First-principles data

Within optB88-vdW//rev-vdW-DF2, the reaction MoH2Cp2* + H* → MoHCp2* + H2* on Mo(321) (remark: this method puts whole depositions too far uphill) is found to have a reaction energy at infinite separation of the adsorbed species of 0.10 eV.
the reaction TiF* → Ti* + F* on Al-terminated γ-TiAl(110) was studied in RPBE//rev-vdW-DF2 (remark: this method puts whole depositions too far uphill; may include the slab's own magnetism), where its reaction energy at infinite separation of the adsorbed species equals 0.93 eV.